amorphous SiO2 film surface with an areal OH density of 4.1/nm², reaction RuCpEt(CO)2 → Ru(C5H5)Et(CO)* + CO (RuCpEt(CO)2 = dicarbonyl(cyclopentadienyl)(ethyl)ruthenium) at a full inhibitor layer of bis(dimethylamino)dimethylsilane (bound by SiMe2(NMe2)2 + H* → SiC4H12N* + C2H7N; 2.1 per nm²), 1.45 nm² of surface per supercell by r²SCAN+rVV10 (remark: not checked against measurements; one patch of a glass that a learned potential made; the slab has a lower form) -> reaction energy from the separated reactants to the adsorbed products 1.93 eV, overall reaction energy, separated reactants to separated products 2.08 eV
amorphous WO3 with 4.1 OH per nm² (a model of tungsten's native oxide), carrying the product of O-H* + Ru(tmm)(CO)3 → O-Ru(CO)3(tmm·H)*, reaction Ru(CO)3(tmm·H)* + H2 → Ru(CO)2(tmm·H)(H2)* + CO, 1.46 nm² cell by rev-vdW-DF2//r²SCAN+rVV10 (remark: not checked against measurements; one patch of a glass that a learned potential made) -> overall reaction energy, separated reactants to separated products 1.56 eV
clean (110) surface of tungsten, reaction Ta(NtBu)(NMe2)3 → C10H26N4Ta* + H* (by C-H scission; Ta(NtBu)(NMe2)3 = (tert-butylimido)tris(dimethylamido)tantalum) at a full inhibitor layer of aniline (bound by aniline → C6H6N* + ½ H2; 2.7 per nm²), 1.48 nm² of surface per supercell by optB88-vdW//r²SCAN+rVV10 (remark: not checked against measurements; a product has no bond to the surface, and might desorb; the inhibitors move aside, over an unknown barrier) -> reaction energy from the separated reactants to the adsorbed products -0.40 eV
amorphous HfO2 film surface with an areal OH density of 6.7/nm², reaction C3H4F3S* + H* → CF3C2H4SH at a full inhibitor layer of CF3C2H4SH (bound by CF3C2H4SH + OH* → C3H4SF3* + H2O; 3.3 per nm²), 1.19 nm² of surface per supercell by optB88-vdW//r²SCAN+rVV10 (remark: r2SCAN+rVV10 missed its lab check on layers' densities and losses; one patch of a glass that a learned potential made) -> reaction energy to the adsorbed products 0.91 eV, reaction energy to the separated products 2.42 eV, by-product desorption energy 1.51 eV